ordered MoSe0.5Te1.5 [P3m1], substitutional Sb on the Te site (site 3 of 3), 1 in 12
functional: GGA-PBEsol
remark: doubtful: it includes the strain energy of another functional's geometry
substitution energy: 1.05 eV

CuAl2-type Ta2Ni [I4/mcm], (101) surface, 7.5 Å film
functional: LDA
density of states within about 0.2 eV of the Fermi level: 1.133 states/eV per atom